Formula  Space group  Case  Method  Result
NbW  #141  -3% (110) biaxial strain  SevenNet-l3i5 (machine-learned potential)  E_strained − E_unstrained 28.33 meV per atom; mean biaxial stress (tension positive) -9.537 GPa
rutile tin dioxide  #136  +0.5% (001) biaxial strain  PET-MAD-S 1.6 (machine-learned potential)  E_strained − E_unstrained 0.591 meV per atom; mean biaxial stress (tension positive) 1.553 GPa
B3As2Sb  P3m1  -0.8% uniaxial strain along [0001]  DFT (PBEsol)  E_strained − E_unstrained 0.914 meV per atom; σ_uniaxial (tensile > 0) -2.390 GPa
SnSi5C6  Cm  +1.5% uniaxial strain along [001], other dimensions held  SevenNet-l3i5 (machine-learned potential)  E_strained − E_unstrained 3.375 meV per atom; σ_uniaxial (tensile > 0) 6.262 GPa
BST50  #123  shear strain of +1.5% between the [110] and [001] directions  DFT (PBEsol)  E_strained − E_unstrained 0.859 meV per atom; τ 1.613 GPa
ScGaMgO4  #160  +3% (10-10) biaxial strain  DFT (PBE)  E_strained − E_unstrained 14.29 meV per atom; mean biaxial stress (tension positive) 6.640 GPa
CoWP  Pnma  -0.5% biaxial strain in the (001) plane  DFT (PBE)  E_strained − E_unstrained 0.893 meV per atom; mean biaxial stress (tension positive) -2.318 GPa
tetragonal hafnium oxide  -  -2% (110) biaxial strain  CHGNet 0.3.0+D3(BJ) (machine-learned potential)  E_strained − E_unstrained 8.864 meV per atom; mean biaxial stress (tension positive) -7.254 GPa
ordered Ge0.125Si0.875  #115  -3% biaxial (001) strain at constant perpendicular cell length  revPBE  E_strained − E_unstrained 25.04 meV per atom; mean biaxial stress (tension positive) -6.740 GPa
zinc telluride  -  +2% biaxial (001) strain at constant perpendicular cell length  r²SCAN+D3(BJ)  E_strained − E_unstrained 7.708 meV per atom; mean biaxial stress (tension positive) 2.074 GPa
GaAlAsSb  #160  +2% (0001) biaxial strain  PBE+D3(BJ)  E_strained − E_unstrained 7.898 meV per atom; mean biaxial stress (tension positive) 2.328 GPa
TiO2  Fd-3m  -2.4% biaxial strain in the (001) plane  LAK  E_strained − E_unstrained 5.865 meV per atom; mean biaxial stress (tension positive) -1.512 GPa
InAl2N3  P3m1  -3% biaxial strain in the (0001) plane  DFT-LDA  E_strained − E_unstrained 26.95 meV per atom; mean biaxial stress (tension positive) -12.79 GPa
K2NiF4-type Sr2ZrO4  -  uniaxially strained by -2.4% along [001], zero transverse strain  rigid-ion Morse (force field)  E_strained − E_unstrained 6.416 meV per atom; σ_uniaxial (tensile > 0) -5.603 GPa
dicalcium germanide  #225  +3% (001) biaxial strain  PET-OMat-S (machine-learned potential)  E_strained − E_unstrained 13.95 meV per atom; mean biaxial stress (tension positive) 2.352 GPa
NiZnSb  #216  uniaxially strained by +0.5% along [111]  PET-MAD-S 1.6 (machine-learned potential)  E_strained − E_unstrained 0.148 meV per atom; σ_uniaxial (tensile > 0) 0.625 GPa